crystal & symmetry & case & theory & remark & result \\
\hline
trigonal NaLiNb2O4 & P-3m1 & T/K = 300 & r2SCAN & - & cutoff frequency for 50% of the phonon heat transport in 100 nm grains 179 cm⁻¹; cutoff frequency for 90% of the phonon heat transport in 100 nm grains 297 cm⁻¹ \\
Zn(IO3)(OH) & Cc & - & r2SCAN & signs depend on the cell's orientation & second harmonic generation (SHG) coefficient d33 -3.17 pm/V; second harmonic generation (SHG) coefficient d32 -2.60 pm/V; second harmonic generation (SHG) coefficient d31 -0.97 pm/V; second harmonic generation (SHG) coefficient d12 -0.58 pm/V; second harmonic generation (SHG) coefficient d11 0.49 pm/V; second harmonic generation (SHG) coefficient d13 0.44 pm/V \\